YPd2In [P63/mmc, hexagonal] was studied in r2SCAN meta-GGA, where its states at the Fermi level equals 0.58 per eV per atom.

C15 HfZn2 was studied in r2SCAN meta-GGA, where its states at the Fermi level equals 0.45 per eV per atom.

Within r2SCAN meta-GGA, Zr4Ru2Rh [R-3m] is found to have a states at the Fermi level of 0.47 per eV per atom.

ZnMnTiS4 [Imma, orthorhombic] was studied in r2SCAN meta-GGA, where its states at the Fermi level equals 0.28 per eV per atom.

ScMoCr4 [F-43m, cubic] was studied in r2SCAN meta-GGA, where its states at the Fermi level equals 0.58 per eV per atom.

ScZrAuZn [Pmm2, orthorhombic] was studied in r2SCAN meta-GGA, where its states at the Fermi level equals 0.54 per eV per atom.

Ta4MnFe3 [P4/mmm, tetragonal] was studied in r2SCAN meta-GGA, where its states at the Fermi level equals 0.53 per eV per atom.

Fe3Ni6Ge [P21/m, monoclinic] was studied in r2SCAN meta-GGA, where its states at the Fermi level equals 0.62 per eV per atom.

Within r2SCAN meta-GGA, SrLaMg4 [F-43m, cubic] is found to have a states at the Fermi level of 0.60 per eV per atom.

Within r2SCAN+rVV10, Ba3Ga2As4 [C2/m] is found to have a states at the Fermi level of 0.046 per eV per atom.

Within r2SCAN meta-GGA, Cr3AlB4 [Pmmm] is found to have a states at the Fermi level of 0.20 per eV per atom.

Within r2SCAN meta-GGA, Y4Ru3Ag [P4/mmm] is found to have a states at the Fermi level of 0.47 per eV per atom.

Ti2V2C3 [C2/m] was studied in r2SCAN meta-GGA, where its states at the Fermi level equals 0.38 per eV per atom.

Within r2SCAN meta-GGA, Mg4Ir2GaSi [P-6m2, hexagonal] is found to have a states at the Fermi level of 0.49 per eV per atom.

Within r2SCAN meta-GGA, SrLaZn4 [Imm2, orthorhombic] is found to have a states at the Fermi level of 0.83 per eV per atom.

Within r2SCAN meta-GGA, La2Ni4AuP3 [P-4m2, tetragonal] is found to have a states at the Fermi level of 0.52 per eV per atom.